crystal	system	functional	remark	log10 of the lowest-barrier hop rate per second, charge +1, F moving to another site, at 100 °C	log10 of the lowest-barrier hop rate per second, charge +1, F moving to another site, at 250 °C	log10 of the lowest-barrier hop rate per second, charge +1, F moving to another site, at 400 °C
F on O's site in amorphous In-Ga-Zn oxide (In:Ga:Zn = 1:3:6)	mean over sites	DD-PBE0 + transition-state theory with r²SCAN prefactors	a learned potential made the glass; not checked against measurements; a lower hop is often missed; one hop doesn't show how mobile it is	-5.8	-0.4	2.5